r²SCAN predicts that Mg3RuZn8 (space group P3m1) has an enthalpy of formation of -0.2 eV/atom.

r²SCAN predicts that Ta₆Nb₃Au (space group P2₁/m) has an enthalpy of formation of 0.0 eV/atom.